DFT results

We ran LDA+U on tetragonal GdOSe2Te [P4/nmm] and found that its density of states within about 0.2 eV of the Fermi level is 0.140 states/eV per atom, its spin polarisation near the Fermi level is 0.12 % and its largest spin moment on one atom is 6.864 μB.